Crystal, Symmetry, System, Functional, Result
Co₃AuSb₁₂, "R-3, #148", "neutral Au-on-Sb antisite defect (next to 2 Co), 32-atom host supercell", HSE12s, density of states within about 0.4 eV of the Fermi level 0.235 states/eV per atom
Ga₃Al₃SbP₂As₃, "Cm, #8", -, GFN1-xTB (tight binding), transverse speed of sound in a polycrystal 2.604 km/s; elastic Debye temperature 304.3 K
NaTlO₂ (101) surface, "I4₁/amd, #141", 8.5 Å slab, r2SCAN+D3(BJ), calculated band gap 1.39 eV
AsP₃, "R3m, #160", "As-site Si, 1 out of 16", rVV10, density of states within about 0.4 eV of the Fermi level 0.163 states/eV per atom